At the r2SCAN+rVV10 level, the clean (001) surface of anatase TiO2 with 7.0 O nm⁻² exchanged for Cl at a ratio of 2 Cl per O (cell area 1.28 nm²) (remark: a rebuilt layer, which a real surface needn't reach; the starting surface has a lower form) shows a number of cleaved back bonds in the supercell of 3.

According to r2SCAN+rVV10, the originally bare (1-102) face of alpha-Al2O3 with 4.1 oxygen atoms removed per square nanometer and 2 F put in place of each (cell area 1.22 nm²) (remark: a rebuilt layer, which a real surface needn't reach) has a number of cleaved back bonds in the supercell of 3.

According to r2SCAN+rVV10, initially bare Ru(10-10), after adsorbing 8.7 S per nm² (0.92 nm² cell) (remark: r2SCAN+rVV10's magnetism here may be an artefact) has a number of cleaved back bonds in the supercell of 0.

According to r2SCAN+rVV10, initially clean Nb(110) after adsorption of 3.3 O atoms per nm² (cell area 0.92 nm²) has a number of cleaved back bonds in the supercell of 0.

At the r2SCAN+rVV10 level, restructured pre-fluorinated wurtzite ZnO(10-10) carrying F, following adsorption of 6.0 HF nm⁻² (cell area 1.34 nm²) (remark: a rebuilt layer, which a real surface needn't reach) shows a number of cleaved back bonds in the supercell of 24.

At the r2SCAN+rVV10 level, initially clean W(110) after adsorption of 3.5 N atoms per nm² (cell area 0.85 nm²) shows a number of cleaved back bonds in the supercell of 0.

According to r2SCAN+rVV10, Ge(100)-(2×1), with one H on each dimer atom, after adsorbing 1.6 O per nm² (1.28 nm² cell) (remark: a rebuilt layer, which a real surface needn't reach) has a number of cleaved back bonds in the supercell of 1.